The reaction Mo(PhEt)(PhEt·H)* + H2 → Mo(PhEt·H)(H2)* + PhEt (with the co-reactant's H-H bond parted) on amorphous SiO2 with 4.1 OH per nm², carrying the product of O-H* + Mo(PhEt)2 → O-Mo(PhEt)(PhEt·H)* (1.45 nm² cell) was studied in ωB97M-V//r²SCAN+rVV10 (remark: not checked against measurements; a structure isn't fully relaxed; one patch of a glass that a learned potential made; the precursor's own reaction is doubtful; the slab has a lower form), where its reaction energy from the separated reactants to the separated products equals 2.35 eV.
Within detailed balance with unit sticking on r²SCAN+rVV10//rev-vdW-DF2, an atomic Br adsorbate on the Si-terminated TiSi(210) slab (bulk lattice parameters b < c < a) (remark: the same calculation in rev-vdW-DF2 missed its lab check on binding energies) is found to have a log10 of the desorption rate constant in s⁻¹ at 200 °C of -20.6, a log10 of the desorption rate constant in s⁻¹ at 300 °C of -14.6 and a log10 of the desorption rate constant in s⁻¹ at 400 °C of -10.4.
Tricarbonyl(trimethylenemethane)ruthenium adsorbed on TiN(111), with a full layer of F in the places of the next N (0.93 nm² cell, gas at 10 Pa) was studied in transition-state theory on optB88-vdW//r²SCAN+rVV10 (remark: not checked against measurements), where its log10 θ_mol,eq (fractional, non-reactive) at 250 °C equals -9.0.
Within ωB97X-D3(BJ), gaseous CrO2Br⁺ (singlet, cation of: bromodioxochromium) (remark: a ground state's spin is unsure) is found to have a Cr partial atomic charge (Hirshfeld) of 1.03 e, a Hirshfeld charge on each O atom of -0.11 e and a Br partial atomic charge (Hirshfeld) of 0.19 e.
the bond-breaking step HCOOH* → HCOO* + hydrogen adatom on rhodium (111) with a preadsorbed CO density of 6.0 nm⁻² (1.01 nm² cell) was studied in r²SCAN+rVV10//rev-vdW-DF2 (remark: the same calculation in rev-vdW-DF2 missed its lab check on clean surfaces' barriers; the slab's lower magnetic state isn't used), where its activation energy from the adsorbed reactant equals 0.58 eV and its reverse activation energy relative to the separately adsorbed products equals 1.10 eV.
Within transition-state theory on optB88-vdW//r²SCAN+rVV10, Si2H6 adsorbed on Cl-terminated Si(100)-(2×1), one Cl per surface dimer atom (1.18 nm² cell, gas at 10 Pa) (remark: not checked against measurements; a lower, reacted state exists) is found to have a log10 θ_mol,eq (fractional, non-reactive) at 250 °C of -8.2.
A surface Ni atom (bonded to 4 Si, and to Mo of the adsorbate; 0.1 Å below the adsorbate-free surface's top heavy atom) beside reacted MoF6 (split into F4Mo (on Ni and Si) and 2 × F (on Si)) on pristine NiSi(010) in the Pnma setting with b as the smallest lattice parameter (coverage 0.89 per nm²) was studied in RPBE ΔSCF on r²SCAN+rVV10 geometries (remark: its lab check passed, but had no case like this; the thin slab distorts; the surface is metastable, as it has a lower form; its calibration, in a metal, may not carry over; other products may be lower), where its Fermi-referenced Ni 2p3/2 XPS binding energy calibrated to a single measured peak equals 852.85 eV.
Within HISS, rhenium replacing gallium in GaN (net spin 0 μB at charge +4 and 1 μB at charge +3) (remark: an unsure charge correction; such values missed their lab check) is found to have an energy released on relaxing charge state +4 from the equilibrium geometry of charge state +3 to its own of 0.69 eV, a HR factor, q = +4, starting at the q = +3 geometry of 14, an effective vibrational quantum ħΩ at charge +4 along the generalized coordinate Q between charge states +4 and +3 of 45 meV, an energy released on relaxing charge state +3 from the equilibrium geometry of charge state +4 to its own of 0.72 eV, a HR factor, q = +3, starting at the q = +4 geometry of 14 and an effective vibrational quantum ħΩ at charge +3 along the generalized coordinate Q between charge states +4 and +3 of 46 meV.
Si₀.₅Ge₀.₅(100)-(2×1) with H-capped dimers (one H per dimer atom) and adsorbed O₂ (coverage 0.82 per nm², intact) was studied in r²SCAN+rVV10 (remark: one random arrangement of the alloy; at best metastable, as a reacted form is lower in r2SCAN+rVV10; a bond of the surface opens; some Bader basins are ill defined), where its total Bader charge summed over the adsorbate atoms, net of nuclear charge equals -1.73 e.
The reaction Zr* + 4 F* + C2H6(g) → Zr vacancy + ZrF3(C2H5)(g) + HF(g) at a top Zr atom (originally bonded to 6 F) on beta-ZrF₄ (100) (1.54 nm² cell) was studied in r²SCAN+rVV10 (remark: this method missed its lab check on which materials etch), where its ΔE_rxn per atom removed (overall reaction) equals 5.89 eV.
a 3C-SiC crystal (F-43m) with 3.0×10²¹ nitrogen atoms per cubic centimeter incorporated on 6.25% of its silicon sites (periodic array of neutral dopants, at the undoped r2SCAN lattice, site symmetry 3m, no spin-orbit coupling) was studied in TASK on r²SCAN geometries (remark: not checked against measurements; one dopant per cell can't show mixed charge states), where its free-carrier-to-dopant ratio n_free/N_dop (carriers in host bands) equals 0.00.
A Si vacancy with added 2 H (charge +1; spin moment 1 μB; 3.8 Å into the Si from the interface; nearest its centre are H at 1.0 Å, H at 1.0 Å and Si at 2.2 Å) in a stack of Si3N4 on Si(001) was studied in PBEsol on HSE06 geometries (remark: atoms' shifts narrowly missed their lab check; one small model of the interface), where its defect-induced initial-state ΔEB(Si 2p) for one atom at a distance of 2.2 Å from the defect center equals 0.17 eV, its defect-induced initial-state ΔEB(Si 2p) for one atom at a distance of 2.4 Å from the defect center equals -0.13 eV, its defect-induced initial-state ΔEB(Si 2p) for one atom at a distance of 2.7 Å from the defect center equals 0.04 eV, its defect-induced initial-state ΔEB(Si 2p) for one atom at a distance of 3.4 Å from the defect center equals 0.21 eV, its defect-induced initial-state ΔEB(Si 2p) for one atom at a distance of 3.5 Å from the defect center equals 0.90 eV and its defect-induced initial-state ΔEB(Si 2p) for one atom at a distance of 3.6 Å from the defect center equals 0.19 eV.
CH2C(C)C(C)CH2 adsorbed on Ru(0001) was studied in rev-vdW-DF2 (remark: this method missed its lab check), where its formation energy relative to CH₄(g) and H₂(g) equals 5.29 eV.
Within harmonic transition-state theory on RPBE//rev-vdW-DF2, the formation of Al* and F* from AlF* on an Al₃Ta(110) slab with Al termination is found to have a log₁₀ of the forward rate constant kf (s⁻¹) at 200 °C of 10.0, a log₁₀ of the forward rate constant kf (s⁻¹) at 300 °C of 10.4, a log₁₀ of the forward rate constant kf (s⁻¹) at 400 °C of 10.6, a log10 of the reverse reaction rate per site in s⁻¹ at unit coverages and 300 °C of 10.4 and a log10 of the reactive sticking coefficient at 300 °C of 0.0.
Within rev-vdW-DF2, Al(CH3)Cl adsorbed on Mo(111) (remark: this method missed its lab check; some starts fell apart, so it may be short-lived) is found to have an E_f (vs. Al(s), CH₄(g), HCl(g), H₂(g)) of -3.09 eV.
the gas-phase reaction RuCl3 + H2 → RuHCl2 + HCl was studied in CCSD(T)//PBE0-D3(BJ) (remark: not checked against measurements; the program warned about an electronic state), where its ΔrH(298 K) equals -15.5 kJ mol⁻¹.
an O vacancy near the interface of SiO₂ on both polar faces of 4H-SiC (0.9 Å into the amorphous SiO2 from interface 1, the Si face, (0001), of 4H-SiC against SiO2) was studied in hybrid DFT (HSE06) (remark: one site in one model; shallow levels aren't counted), where its q(EF = E_VBM), 4H-SiC equals 2 e and its equilibrium charge state at EF = EC in 4H-SiC equals 0.00 e.
Within r²SCAN+rVV10, Al,Ti-codoped polar orthorhombic (Pca2_1) HfO₂ with Al on 12.5% and Ti on 6.25% of the cation sites and compensating vacancies on 3.12% of the O sites (stress-free, one quasi-random Hf26Al4Ti2O62 cell, single domain, axis 1 the long one and 3 along the polarization as counted from fluorite) (remark: the polar phase is strongly distorted) is found to have an electronic (clamped-ion) part of the piezoelectric coefficient e33 of 0.45 C/m², an internal-strain contribution to the piezoelectric constant e33 of -2.72 C/m² and a clamped-ion elastic stiffness C33 of 456 GPa.
Within DFT (r2SCAN), H_i defect in amorphous Ga-Zn oxide, cation ratio Ga:Zn = 1:1 (charge -1, as a hydroxyl whose O is bonded to Ga at 1.93 Å, Zn at 2.04 Å, with the next O 1.69 Å from H) (remark: a learned potential made the glass; this method's wavenumbers just missed their lab check) is found to have a ν_O-H (harmonic) of 3302 1/cm, a d(O–H) of 0.984 Å and a H Bader charge of 0.62 e.
An In atom (bonded to 5 O at 2.11 to 2.18 Å) in amorphous In-Ga-Zn-O (In:Ga:Zn = 2:2:1) (defect-free, quenched sample 2) was studied in HSE06 on r²SCAN geometries (remark: such values missed their lab check, which had only other elements; a learned potential made the glass), where its ¹¹⁵In quadrupolar coupling constant C_Q equals 137 MHz.
CsCl-type RuAl(110) with one adsorbed O atom per cell (101 Å² surface cell) was studied in r²SCAN + Boltzmann transport (remark: this method missed its lab check on pure metals), where its diffuse scattering fraction 1 - p (0 for specular scattering) equals 0.590, its (ρ_film − ρ0)·t/2 for a thick film with two identical surfaces, averaged over current directions equals 6.43 μΩ cm nm, its (ρ − ρ_bulk)·d per surface of a thick film, current parallel to [001] equals 2.19 μΩ cm nm, its (ρ − ρ_bulk)·d per surface of a thick film, current parallel to [11̄0] equals 10.67 μΩ cm nm, its diffuse scattering cross section per defect equals 18.0 Å² and its surface-defect resistivity increase times thickness, referred to the clean surface, per 1 nm⁻² of defects equals 1.96 μΩ cm nm.
the splitting of the silicon–hydrogen bond of SiH(GeH₃)F–H (a cluster mimicking SiGe) by the OH⁻ anion in water (3 further explicit waters, etchant at 1 mol/L, associative path) was studied in ωB97M-V/C-PCM//B3LYP-D4 (remark: this method missed its lab check; in ωB97M-V/SMD it lies below a neighboring minimum, so is no barrier from that side), where its free energy of the H-transfer transition state TS3 relative to the isolated reactants at 25 °C equals 16.6 kJ mol⁻¹.
SiIN(CH₃)₂* dissociation to N(CH₃)₂* and SiI* on the silicon-terminated hexagonal MoSi₂(101̄1) surface was studied in RPBE//rev-vdW-DF2, where its activation energy from the adsorbed reactant equals 0.36 eV.
Within RPBE on rescaled r²SCAN geometries, a free-standing wire, 0.59 nm across and running along [0001], of MoP in P6̄m2 (6 atoms per repeat, as Mo3P3, 300 K, current along the wire) (remark: not checked against measurements; very sensitive to the Fermi level) is found to have a Sharvin conductance of 1.07 G₀, an area-normalized ballistic conductance of 0.300 ×10¹⁵ S/m², a conductance per unit cross section relative to bulk in the ballistic limit of 0.407 and a conductivity relative to bulk at the same constant relaxation time of 0.504.